DFT results

r2SCAN+D3(BJ) predicts that a TiV4Pt5(110) slab (P4/mmm) (7.6 Å film) (remark: doubtful: it includes the strain energy of another functional's geometry) has a surface energy per unit area of 3.29 J/m^2.